Simulation summary

## Ba2 Ga1 S5 Sc1 (space group Cmc21)
r²SCAN and r²SCAN+rVV10 results
largest component of the Pockels tensor: 2.18 pm/V
max. electro-optic FOM (n³r): 25.8 pm/V
maximum n³r/ε with ε along the applied field: 2.17 pm/V

## Bi1 Mg1 Sb1 Sr2 (space group Cmc21)
r²SCAN and r²SCAN+rVV10 results
largest component of the Pockels tensor: 2.63 pm/V
max. electro-optic FOM (n³r): 71.8 pm/V
maximum n³r/ε with ε along the applied field: 4.58 pm/V

## tungsten ditelluride (space group P-6m2)
r²SCAN and r²SCAN+rVV10 results
largest component of the Pockels tensor: 0.12 pm/V
max. electro-optic FOM (n³r): 8.68 pm/V
maximum n³r/ε with ε along the applied field: 0.50 pm/V

## Nb2 O15 P4 (space group P21)
r²SCAN results
largest component of the Pockels tensor: 0.71 pm/V
max. electro-optic FOM (n³r): 3.40 pm/V
maximum n³r/ε with ε along the applied field: 0.49 pm/V